First-principles data

Au4In3Sn3Sb2 (R3m), +0.5% biaxial strain in the (0001) plane by HSE => DOS near EF (about ±0.4 eV) 0.376 states/eV per atom
ZrPtSi3 (#10) by HSE03 => theoretical bandgap energy 0.0 eV